First-principles data

Crystal; Space group; System; Method; Result
trigonal lithium niobate; -; neutral lithium vacancy, at the Li-rich extreme; r²SCAN; "unrelaxed formation energy E_f 5.94 eV; net moment change 1 Bohr magnetons"
La₂Ag₂O₅; C2/m; neutral lanthanum vacancy, at the La-rich extreme; r²SCAN; "unrelaxed formation energy E_f 12.90 eV; net moment change 0.0 Bohr magnetons"
Sr₄CaMn₂O₆S₂; P-4m2; neutral oxygen vacancy, Wyckoff site 2g, x = 0, y = 0.5, z = 0.57, oxygen-rich environment; r²SCAN; "unrelaxed formation energy E_f 4.67 eV; net moment change 0.0 Bohr magnetons"
Al₆Ge₅; R-3c; neutral aluminum vacancy, at the Al-rich extreme; r²SCAN; unrelaxed formation energy E_f 2.10 eV